First-principles data

Within DSH, tetragonal Rb2GeClBr5 (space group No. 107) (biaxial ε_∥ = +1.6%, (001) plane) is found to have a calculated minimum direct energy gap of 3.704 eV. Within MACE-MPA-0 (machine-learned potential), tetragonal Ir4Rh5Ni (space group No. 123) (uniaxial strain ∥ [001]: -1.5%) is found to have an energy difference ΔE with respect to the unstrained lattice of 3.182 meV per atom and an applied uniaxial stress (σ > 0 for tension) of -4.899 GPa.